Simulation summary

rev-vdW-DF2 predicts that the CH₃CH₂I* → CH₂CH₂I* + H* step on an Ru(0001) slab with 1.9 chd per nm² already adsorbed (1.59 nm² cell, chd: 1,3-cyclohexadiene) (remark: this method missed its lab check on clean surfaces' barriers; only an estimate, as no saddle converged; a reactant or product has no intact minimum; further bonds break past the saddle) has a forward activation barrier from the adsorbed reactant of 0.98 eV.